First-principles data

crystal & space group & method & calculated band gap [eV] & experiment \\
\hline
zinc-blende gallium arsenide & F4̄3m, no. 216 & G0W0 with spin-orbit coupling & 1.47 & band gap 1.43 eV (bulk) \\
BaCrF₅ & P2₁2₁2₁, no. 19 & HSE06 & 5.85 & - \\
LaPt₆B₂ & P6/mmm, no. 191 & r²SCAN & 0.00 & - \\
SrBi₂Te₄ & R3̄m, no. 166 & r2SCAN+rVV10 & 0.89 & - \\